First-principles data

When rhombohedral ordered Ga0.6Al0.4P0.8As0.2 in R3m, No. 160 (+1% (0001) biaxial strain) is calculated with GFN1-xTB (tight binding), the energy relative to the unstrained cell is 1.980 meV/atom and the mean in-plane stress, positive in tension is 1.405 GPa. We ran r²SCAN on RuO2 in P42/mnm (+1% biaxial strain in the (110) plane) (remark: doubtful) and found that its energy relative to the unstrained cell is 4.131 meV/atom. We ran PET-OMat-S (machine-learned potential) on L12 Fe3Ga in Pm-3m, No. 221 (-0.75% uniaxial deformation along [111]) and found that its energy relative to the unstrained cell is 0.551 meV/atom and its uniaxial stress, positive in tension is -1.963 GPa. We ran PET-MAD-S 1.6 (machine-learned potential) on monoclinic Lu2Cr2C3 in C2/m, No. 12 ((100) biaxial strain, ε_∥ = +1.6%, ε_⊥ = 0) and found that its energy relative to the unstrained cell is 5.806 meV/atom and its mean in-plane stress, positive in tension is 4.358 GPa. We ran r²SCAN on orthorhombic Co5Ga6 in Immm, No. 71 (-1% uniaxial deformation along [100]) and found that its energy relative to the unstrained cell is 1.021 meV/atom and its uniaxial stress, positive in tension is -2.554 GPa. When RhCo3 in P-6m2 (+1% uniaxial strain along [0001]) is calculated with CHGNet 0.3.0 (machine-learned potential), the energy relative to the unstrained cell is 0.868 meV/atom and the uniaxial stress, positive in tension is 2.207 GPa. When Ru2TaVO8 in Imm2 (+2.4% biaxial strain in the (010) plane) is calculated with r²SCAN (remark: doubtful), the energy relative to the unstrained cell is 19.83 meV/atom. When orthorhombic MnPd11 in Immm, No. 71 (+1.6% (001) biaxial strain) is calculated with PET-OMat-S (machine-learned potential) (remark: not the ground state), the energy relative to the unstrained cell is 2.595 meV/atom and the mean in-plane stress, positive in tension is 1.739 GPa. We ran r²SCAN on trigonal Ca2TeF2 in P-3m1, No. 164 ((11-20) biaxial strain, ε_∥ = -1.5%, ε_⊥ = 0) and found that its energy relative to the unstrained cell is 4.163 meV/atom and its mean in-plane stress, positive in tension is -2.210 GPa. When monoclinic Bi2Sb4SeTe8 in Cm, No. 8 (+1.2% (001) biaxial strain) is calculated with r2SCAN+D3(BJ), the energy relative to the unstrained cell is 2.092 meV/atom and the mean in-plane stress, positive in tension is 0.845 GPa. We ran PET-OMat-S (machine-learned potential) on L12 Ni3In (strained +5.4% in shear between [110] and [001]) and found that its energy relative to the unstrained cell is 10.80 meV/atom and its shear stress is 4.847 GPa. We ran GFN1-xTB (tight binding) on monoclinic TaNb10 in C2/m, No. 12 (+1.5% (001) biaxial strain) and found that its energy relative to the unstrained cell is 4.464 meV/atom and its mean in-plane stress, positive in tension is 2.079 GPa. We ran GGA-PBEsol on trigonal ordered Cd0.125Zn0.875O in P3m1, No. 156 ((11-20) biaxial strain, ε_∥ = +2%, ε_⊥ = 0) (remark: doubtful: two programs disagree under PBEsol) and found that its energy relative to the unstrained cell is 8.714 meV/atom. When TiNi2Al in Fm-3m (+0.8% biaxial strain in the (001) plane) is calculated with MACE-MPA-0 (machine-learned potential), the energy relative to the unstrained cell is 0.640 meV/atom and the mean in-plane stress, positive in tension is 1.030 GPa. We ran PET-OMat-S+D3(BJ) (machine-learned potential) on B4 zinc(II) oxide ((10-10) biaxial strain, ε_∥ = +2.4%, ε_⊥ = 0) and found that its energy relative to the unstrained cell is 12.34 meV/atom and its mean in-plane stress, positive in tension is 6.477 GPa. We ran CHGNet 0.3.0 (machine-learned potential) on tetragonal NpPd2Si2 in I4/mmm, No. 139 ((110) biaxial strain, ε_∥ = +3.6%, ε_⊥ = 0) (remark: not the ground state) and found that its energy relative to the unstrained cell is 33.94 meV/atom and its mean in-plane stress, positive in tension is 8.550 GPa. When CsB3S5 in P1 (-1.5% uniaxial strain along [100]) is calculated with MACE-MPA-0 (machine-learned potential), the energy relative to the unstrained cell is 0.879 meV/atom and the uniaxial stress, positive in tension is -0.753 GPa. We ran GGA-PBEsol on a two-dimensional (2D) nanosheet of ZrSnSSe3 (uniaxial strain ε_yy = -1%, y in-plane and ⊥ shortest lattice vector) and found that its energy relative to the unstrained cell is 0.706 meV/atom and its uniaxial stress, positive in tension is -0.530 N/m. When famatinite-type In0.75Ga0.25As in I-42m, No. 121 (+3% uniaxial deformation along [001]) is calculated with LDA, the energy relative to the unstrained cell is 4.084 meV/atom and the uniaxial stress, positive in tension is 1.810 GPa. We ran PET-OMAD-S+D3(BJ) (machine-learned potential) on trigonal Ca2Al2Te5 in P-3m1, No. 164 (-0.8% (0001) biaxial strain) and found that its energy relative to the unstrained cell is 0.796 meV/atom and its mean in-plane stress, positive in tension is -0.518 GPa. We ran PET-MAD-S 1.6 (machine-learned potential) on tetragonal TiPt2Al in P4/mmm, No. 123 (-1% (001) biaxial strain) and found that its energy relative to the unstrained cell is 2.647 meV/atom and its mean in-plane stress, positive in tension is -2.929 GPa. When ilmenite magnesium metatitanate (-4.5% strain along [0001], no Poisson relaxation) is calculated with rigid-ion Morse (force field), the energy relative to the unstrained cell is 19.28 meV/atom and the uniaxial stress, positive in tension is -13.44 GPa. We ran r²SCAN on NaAgCdSeS in P3m1 (-1.5% uniaxial strain along [1-100]) and found that its energy relative to the unstrained cell is 0.843 meV/atom and its uniaxial stress, positive in tension is -0.734 GPa. We ran r²SCAN on Ca3Ti2O7 in Cmc21 (+1.5% biaxial strain in the (001) plane) and found that its energy relative to the unstrained cell is 4.302 meV/atom and its mean in-plane stress, positive in tension is 3.970 GPa. When Ti in R-3m (-1.6% uniaxial strain along [1-100]) is calculated with PET-OMAD-S (machine-learned potential), the energy relative to the unstrained cell is 0.589 meV/atom and the uniaxial stress, positive in tension is -0.454 GPa. We ran PET-OMat-S (machine-learned potential) on orthorhombic ordered Ba0.5Sr0.5Al2Ge2 in Cmmm, No. 65 (strained +4.5% in shear between [100] and [001]) (remark: doubtful: it relaxed to a cell whose proportions differ from the given one's by over 8%) and found that its energy relative to the unstrained cell is 3.868 meV/atom and its shear stress is 1.290 GPa. When orthorhombic Cd3STe2 in Imm2, No. 44 (-3% (001) biaxial strain) is calculated with WC, the energy relative to the unstrained cell is 6.930 meV/atom and the mean in-plane stress, positive in tension is -1.269 GPa. When tetragonal Sn2Si5C in I-4, No. 82 ((001) biaxial strain, ε_∥ = +3.6%, ε_⊥ = 0) is calculated with vdW-DF-cx, the energy relative to the unstrained cell is 30.28 meV/atom and the mean in-plane stress, positive in tension is 6.061 GPa. When orthorhombic FePtNi14 in Amm2, No. 38 (-1.5% (100) biaxial strain) is calculated with EAM (force field), the energy relative to the unstrained cell is 6.414 meV/atom and the mean in-plane stress, positive in tension is -6.408 GPa. We ran PET-OMAD-S (machine-learned potential) on hexagonal PbCdSe2 in P63mc, No. 186 (-4.5% strain along [11-20], no Poisson relaxation) and found that its energy relative to the unstrained cell is 9.384 meV/atom and its uniaxial stress, positive in tension is -2.310 GPa. We ran r²SCAN on monoclinic RhSnTe in P21/c, No. 14 (+1.5% (010) biaxial strain) and found that its energy relative to the unstrained cell is 6.049 meV/atom and its mean in-plane stress, positive in tension is 2.860 GPa. When MgPb3Sn2Se6 in P3m1 (+2% uniaxial strain along [11-20], other dimensions held) is calculated with LDA, the energy relative to the unstrained cell is 3.081 meV/atom and the uniaxial stress, positive in tension is 1.887 GPa.